DFT results

PBEsol run on LiIr3 [Imm2], Pd substituting for Ir (next to 8 Ir and 4 Li), 3.7% Pd finished: density of states within about 0.4 eV of the Fermi level = 0.689 states/eV per atom
PBEsol run on CaGa2As2 [R-3m, #166], (11-20) face, 6.1 Å film (remark: doubtful) finished: work function = 3.96 eV